HSE06 run on hexagonal zirconium(II) oxide (space group P6̄2m), H dopant on an O site, on 1 of 18 sublattice sites finished: near-Fermi-level density of states (DOS, window half-width ≈ 0.4 eV) = 0.160 states/eV per atom